Computed values

According to r²SCAN, Ag5 Al1 (space group P-3m1) has a lattice constant a of 2.914 Å, a lattice constant c of 13.85 Å, a density of 9.233 g/cm³, a mean distance to the nearest neighbour of 2.829 Å and a shortest distance between two atoms of 2.764 Å.
According to RPA@r2SCAN, CrB4 (space group Pnnm) has an energy of formation of -0.26 eV/atom.
According to MACE-MPA-0 (machine-learned potential), In2 Mg1 Rh3 (space group P-3m1) has an energy of formation of -0.53 eV/atom.
According to r²SCAN, an Al1 Mn1(100) slab (space group Pmma) (thickness t = 21.3 Å) has a density of states within about 0.2 eV of the Fermi level of 0.529 states/eV per atom, a spin polarisation near the Fermi level of -36.84 % and a largest spin moment on one atom of 3.785 μB.
At the SevenNet-0 (machine-learned potential) level, a v(Ir)^0 center (next to 6 La and 3 Sb) in Ir1 La1 Sb1 (space group P31m) (27 atoms per supercell, pure elements as reference) shows a defect formation energy of 0.33 eV.
At the GGA-PBEsol level, a Ce1 Sb1 Te1(100) slab (space group P4/nmm) (thickness t = 8.6 Å) shows a density of states within about 0.2 eV of the Fermi level of 2.968 states/eV per atom, a spin polarisation near the Fermi level of 82.77 % and a largest spin moment on one atom of 0.802 μB.
At the GGA-PBEsol level, a Ba1 Ca4 Sr2(11-20) slab (space group P3m1) (thickness t = 6.0 Å) shows a surface energy of 0.47 J/m2.
At the HSE level, Co4 Fe1 Ir1 (space group Pmmm) (remark: not the ground state) shows a calculated band gap of 0.00 eV.
At the TM level, a v(Se)^0 center in Sc1 Se2 Y1 (space group P-3m1) (36-atom supercell) shows a density of states within about 0.4 eV of the Fermi level of 0.683 states/eV per atom.
According to r2SCAN+D3(BJ)-ATM, Mg substituting for Al (site 1 of 2) in Ga3Al2N4P (space group Cm) (1 in 6) (remark: doubtful) has a net spin moment of the cell of 0.333 μB and a largest spin moment on one atom of 0.067 μB.
According to r²SCAN, a Ga(Zn) center in Cu2 Sb4 Sr3 Zn2 (space group P-3m1) (substituted fraction x = 1/6) has a calculated gap between filled and empty levels of 0.000 eV.
At the HSE level, an Ag1 Cs1 S3 Te1(001) slab (space group P21/c) (thickness t = 4.1 Å) shows a calculated band gap of 1.39 eV. In the lab, bulk Ag1 Cs1 S3 Te1 (β-KAgTeS3 type) shows a band gap of 2.4 eV.